Computed values

With revPBE, we obtain for the (110) surface of Ba2YTaO6 [Fm-3m] (11.9 Å film) an E_vac − E_CBM of 2.6 eV. Calculations on the (100) surface plane of ordered Mg₀.₅Zn₀.₅Te [#31] (slab thickness = 8.9 Å) with LDA+U yield an E_vac − E_CBM of 3.6 eV. With PBE+D3(BJ), we obtain for an ultrathin sheet of BiTeI [#156] (2 layers thick) (remark: doubtful) an E_vac − E_CBM of 3.9 eV. With PBE+D3(BJ), we obtain for an ultrathin sheet of InBiSb₂Te₆ [#8] (1L) (remark: doubtful) an E_vac − E_CBM of 4.7 eV. Calculations on the (11-20) surface plane of ordered Ba₀.₅Ca₀.₅Ga₂P₂ [#164] (slab thickness = 3.9 Å) with revPBE yield an E_vac − E_CBM of 2.1 eV. Calculations on an ultrathin sheet of ordered GaSe₀.₅S₀.₅ [#164] (1L) with PBE+D3(BJ) (remark: doubtful) yield an E_vac − E_CBM of 3.9 eV. With rVV10, we obtain for an ultrathin sheet of Pt₂SnS₆ [#162] (1L) an E_vac − E_CBM of 4.5 eV. Calculations on the (11-20) surface of Al2CTe [R3m] (3.6 Å film) with DFT-HSE06 yield an E_vac − E_CBM of 3.3 eV. With DFT (LDA), we obtain for the (100) surface plane of PbCsBr₃ [#140] (slab thickness = 4.2 Å) an E_vac − E_CBM of 4.4 eV. Experiment gives InN (P63mc) an electron affinity of 5.8 eV (approximate). Calculations on the (110) surface of InN [F-43m] (5.3 Å film) with DFT-PBEsol yield an E_vac − E_CBM of 4.6 eV. Calculations on the (0001) surface plane of hexagonal-diamond Ge (H-passivated thin film, t = 13.2 Å) with DFT-PBEsol yield an E_vac − E_CBM of 4.2 eV. Calculations on the (100) surface plane of ordered Ge₀.₅Si₀.₅O₂ [#31] (slab thickness = 8.4 Å) with HSE06@PBE yield an E_vac − E_CBM of 5.4 eV. With DFT-PBEsol, we obtain for the (10-10) surface of In6As3SbP2 [P31m] (19.3 Å film) an E_vac − E_CBM of 4.3 eV. With DFT-HSE06, we obtain for an ultrathin sheet of 3R-MoSSe [#160] (4 layers thick) (remark: doubtful: the step to a band edge, which was taken from another method's bands, may not hold here) an E_vac − E_CBM of 3.5 eV. With revPBE, we obtain for a sheet of MoWS4 an E_vac − E_CBM of 3.9 eV. With DFT-PBEsol, we obtain for the (11-20) surface plane of GdNaSSe [#160] (slab thickness = 8.1 Å) an E_vac − E_CBM of 3.5 eV.